Calculated properties

SiH2I2 on fluorinated wurtzite ZnO(10-10) with 11.9 F/nm², intact molecule, surface coverage 0.75 nm^-2 by r²SCAN+rVV10 (remark: the surface is metastable, as it has a lower form; at best metastable, as a reacted form is lower in r2SCAN+rVV10) → minimum non-bonding separation of adsorbate I from surface Zn 3.64 Å, maximum change in I–Si bond length upon adsorption 0.015 Å, maximum change in Si–H bond length upon adsorption -0.003 Å